Formula	Case	Functional	Remark	Thermochemical threshold E$_{th}$(0 K) [eV]
the gas-phase dissociative ionization e⁻ + La(OMe)3 → La(OMe)2 + OCH3⁺ (rearranged) + 2 e⁻	-	CCSD(T)//ωB97X-D3(BJ)	not checked against measurements	11.80
gas-phase dissociative ionization e⁻ + Si(NMe2)3(NEtMe) → Si(NMe2)2(NEtMe) + NMe2⁺ (rearranged) + 2 e⁻	-	ωB97M-V//ωB97X-D3(BJ)	not checked against measurements	10.09
gas-phase dissociative ionization e⁻ + SbCl3(OMe2) → SbCl3 + Me2O⁺ + 2 e⁻	-	CCSD(T)//ωB97X-D3(BJ)	not checked against measurements	10.31
gas-phase ion-pair formation e⁻ + Y(NH2)(NMe2)2 → Y(NH2)(NMe2)⁺ + NMe2⁻ + e⁻	-	r2SCAN-D4//ωB97X-D3(BJ)	not checked against measurements	8.18
the gas-phase ion-pair formation e⁻ + ZrCl3(hfac) → ZrCl3⁺ + hfac⁻ + e⁻	hfac: hexafluoroacetylacetonato	PBE0-D3(BJ)//ωB97X-D3(BJ)	not checked against measurements	8.84
gas-phase DEA channel Co(CF$_3$)(CO)$_4$ + e⁻ → Co(CO)$_4$⁻ + CF$_3$	-	PBE0-D3(BJ)//ωB97X-D3(BJ)	not checked against measurements; the double hybrid and the other functionals disagree	-0.64
the gas-phase dissociative electron attachment e⁻ + YCl2(NiPr2) → YCl2⁻ + NiPr2	-	r2SCAN-D4//ωB97X-D3(BJ)	not checked against measurements	2.55
gas-phase dissociative electron attachment e⁻ + Sc(NEtMe)2(OH) → Sc(NEtMe)2 + OH⁻	-	r2SCAN-D4//ωB97X-D3(BJ)	not checked against measurements	3.78
gas-phase ion-pair formation e⁻ + Mn(OH)(acac) → Mn(acac)⁺ + OH⁻ + e⁻	acac: acetylacetonato	PBE0-D3(BJ)//ωB97X-D3(BJ)	not checked against measurements	8.86
gas-phase dissociative electron attachment e⁻ + B(iPr)3 → B(iPr)2 + iPr⁻	-	r2SCAN-D4//ωB97X-D3(BJ)	not checked against measurements	4.10
gas-phase ion-pair formation e⁻ + MnCp(CO)2(NH3) → Mn(CO)2(NH3)⁺ + Cp⁻ + e⁻	-	ωB97M-V//ωB97X-D3(BJ)	not checked against measurements	7.40
gas-phase ion-pair formation e⁻ + AlMe2(NC4H8) → AlMe2⁻ + NC4H8⁺ (rearranged) + e⁻	ligand: pyrrolidino	CCSD(T)//ωB97X-D3(BJ)	not checked against measurements	8.36